{"formula": "IrPdPtRh", "sg": "R3m, rhombohedral", "xc": "r2SCAN meta-GGA", "imaginary part of the dielectric constant due to interband transitions at 3 eV": 17, "imaginary part of the dielectric constant due to interband transitions at 5 eV": 4.7}
{"formula": "Fe5Ni", "sg": "Cmmm, orthorhombic", "xc": "r2SCAN meta-GGA", "imaginary part of the dielectric constant due to interband transitions at 3 eV": 14, "imaginary part of the dielectric constant due to interband transitions at 5 eV": 5.6}